First-principles data

MoOCl3 on Al-precovered Mo(110) (14.3 Al/nm²), 1.12 nm² cell; rev-vdW-DF2 (remark: this method missed its lab check on clean surfaces; it may split as it lands); adsorption energy (negative if bound) -3.48 eV
CHF3 adsorbed on bare Pt(111), coverage 0.94 per nm², intact; r2SCAN+rVV10 (remark: this method missed its lab check); adsorption energy (negative if bound) -0.30 eV
SiH2I2 adsorbed on Ni-terminated δ-Ni2Si(100) (axes b < a < c) precovered with 2.9 PF3 per nm², 1.05 nm² cell; RPBE//rev-vdW-DF2 (remark: the same calculation in rev-vdW-DF2 missed its lab check on clean surfaces; the layer rearranges into a higher form than its reference, and a lower one may exist; a pose with a barely broken bond is lower; an adsorbate has partly split; an adsorbed state may be short-lived; it may split as it lands); adsorption energy (negative if bound) -0.44 eV; change in adsorption energy from the clean surface (positive if weaker) 0.90 eV
Rh(hfac)(CO)2 adsorbed on Rh(211) precovered with 11.2 B per nm², 1.78 nm² cell, hfac: hexafluoroacetylacetonate; r2SCAN+rVV10//rev-vdW-DF2 (remark: the same calculation in rev-vdW-DF2 missed its lab check on clean surfaces; the slab's lower magnetic state isn't used); adsorption energy (negative if bound) -3.96 eV
cyclo[CH2CH2CH2CH2CH2CH2] adsorbate on the Si/Ti-terminated (131) surface of C54-phase TiSi2 (axis setting a < b < c); rev-vdW-DF2 (remark: this method missed its lab check); adsorption energy (negative if bound) -0.82 eV; formation energy (against CH4(g) and H2(g)) 2.99 eV
Cl* on Si-terminated TaSi2(10-12) pre-covered with 7.9 Cl nm⁻², 1.53 nm² cell; r2SCAN+rVV10//rev-vdW-DF2 (remark: the same calculation in rev-vdW-DF2 missed its lab check on clean surfaces; the surface itself rearranges; the layer rearranges into a lower form than its reference; the layer has a lower arrangement that the search missed; may include a further rebuilding of the surface); adsorption energy (negative if bound) -2.87 eV; change in adsorption energy from the clean surface (positive if weaker) 0.85 eV
SiHCl3 over hydroxylated h-La2O3(0001) (hexagonal, 10.0 OH per nm²), coverage 0.83 per nm², intact; RPBE-D3//r2SCAN+rVV10 (remark: not checked against measurements; one of several forms of this termination; the surface is metastable, as it has a lower form; at best metastable, as a reacted form is lower in r2SCAN+rVV10); adsorption energy (negative if bound) -1.83 eV
Al(C2H5)3 adsorbed on the Al-terminated (110) face of Al3Ta after preadsorption of 2.9 N(CH3)2 species per nm², 1.4 nm² cell; optB88-vdW//rev-vdW-DF2 (remark: the same calculation in rev-vdW-DF2 missed its lab check on clean surfaces; it may split as it lands); adsorption energy (negative if bound) -0.85 eV
NH3(ads) on Ru(10-15) at a preadsorbed p-cymene coverage of 0.6 nm⁻², 1.69 nm² cell, cymene: p-cymene; r2SCAN+rVV10//rev-vdW-DF2 (remark: the same calculation in rev-vdW-DF2 missed its lab check on clean surfaces; the search may have missed a lower arrangement of the layer); adsorption energy (negative if bound) -1.33 eV
CO adsorbed on AlN(0001) with OH on 3/4 of the top Al atoms and H2O on the remaining 1/4, coverage 1.00 per nm², intact; rev-vdW-DF2//r2SCAN+rVV10 (remark: not checked against measurements; the slab has an unscreened polarization field; the surface is metastable, as it has a lower form); adsorption energy (negative if bound) -0.15 eV
CH3C(CH2)CH3 adsorbed on Al-terminated θ-CuAl2(001) precovered with 2.7 (Cp) per nm², 1.83 nm² cell; r2SCAN+rVV10//rev-vdW-DF2 (remark: the same calculation in rev-vdW-DF2 missed its lab check on clean surfaces); adsorption energy (negative if bound) -0.60 eV
NF3 on fluorinated TiO2(101) (anatase) carrying 5.2 terminal F and 5.2 bridging F per square nanometre, coverage 0.86 per nm², intact; RPBE-D3//r2SCAN+rVV10 (remark: not checked against measurements); adsorption energy (negative if bound) -0.10 eV